First-principles data

- NiZn₈ (I4/mmm, No. 139), cell parameters taken from NiAg₈: GGA-PBEsol lowest optical phonon frequency at Γ (imaginary shown as negative) 33.68 cm⁻¹
- InAl₄N₂P₃ (R3m, No. 160): GGA-PBEsol average volume per atom 17.2 Å³ per atom
- Co₂Ni₂GeSi (P4mm, No. 99): MACE-MPA-0 (machine-learned potential) average volume per atom 11.7 Å³ per atom
- LiNbRhTl (F4̄3m, No. 216): MS1 (remark: doubtful) electron effective mass m* 0.71 m_0
- MgV₂O₆ (magnesium metavanadate) (C2/m, No. 12): r²SCAN lowest optical phonon frequency at Γ (imaginary shown as negative) 106.4 cm⁻¹
- Ba₂H₃Br (P3̄m1, No. 164), under +1.5% shear between [112̄0] and [11̄00]: r²SCAN static relative permittivity 10.6
- Cu2Ir (Cmcm): GGA-PBEsol bulk modulus 217 GPa
- VMo (Fd3̄m, No. 227): OFR2 density of states within about 0.2 eV of the Fermi energy 0.848 states/eV per atom, average Fermi velocity 5.264 10⁵ m/s
- InVO₄ (indium vanadate) (Cmcm, No. 63), -0.8% uniaxial deformation along [100]: r²SCAN lowest optical phonon frequency at Γ (imaginary shown as negative) 107.8 cm⁻¹, relative permittivity εr (electronic contribution, averaged over directions) 3.858, direction-averaged n(0) 1.964
- Mg4CdSSe4 (Imm2): GGA-PBEsol direction-averaged n(0) 2.237
- TaTiN₂ (P321, No. 150), cell parameters taken from TaMoN₂: SG4 density of states within about 0.4 eV of the Fermi energy 0.402 states/eV per atom
- Al₃P₂As (P3m1, No. 156), +0.75% (0001) biaxial strain: GGA-PBEsol theoretical Eg 1.27 eV
- ScGaAl₂N₄ (Pmm2, No. 25): r²SCAN longest Al–X distance (X = first-shell neighbor) 1.918 angstrom
- NaIF₂ (P6₃/mmc, No. 194): GGA-PBEsol average volume per atom 20.8 Å³ per atom
- YMoO₃ (Pnma, No. 62), [001] axis strained by +2.4%, remaining dimensions unchanged: r2SCAN+D3(BJ)-ATM (remark: not the ground state) max. atomic spin moment ms 1.928 μ_B
- MgAl₂GeN₄ (I4̄2m, No. 121): LDA theoretical lowest direct bandgap 3.426 eV
- Fr₂MgH₄ (I4/mmm, No. 139): GGA-PBEsol static relative permittivity 10.1
- BaAu₂Si (Pmmn, No. 59): GGA-PBEsol lowest optical phonon frequency at Γ (imaginary shown as negative) 34.31 cm⁻¹
- Mg₃GaN₃ (P4/mmm, No. 123): HSE density of states within about 0.2 eV of the Fermi energy 0.123 states/eV per atom, shear modulus (VRH average) 36.60 GPa, E_VRH 98.51 GPa, elastic constant C11 238.0 GPa, elastic constant C12 18.61 GPa, elastic constant C13 42.80 GPa
- Pd₄Te₃Se₅ (P3m1, No. 156): r2SCAN+SOC average volume per atom 22.0 Å³ per atom
- AgGa5S4Se4 (P-42m): r2SCAN+D3(BJ)-ATM average volume per atom 23.1 Å³ per atom
- MoAl₂ (Pmmn, No. 59): r²SCAN volumetric mass density 5.414 g/cm^3, avg. NN distance rNN 2.693 angstrom, unit-cell parameter a 3.293 angstrom, unit-cell parameter b 3.296 angstrom, c 8.474 angstrom, mean distance between the molybdenum site and the 12 closest atoms 2.826 angstrom
- ScBiO4 (C2/c): GGA-PBEsol bulk modulus 131 GPa
- TiZr₃ (P4/mmm, No. 123), cell parameters taken from TiTa₃: GGA-PBEsol basal-plane ρλ 6.116 10⁻¹⁶ Ω m², ρλ along the c-axis 5.723 10⁻¹⁶ Ω m²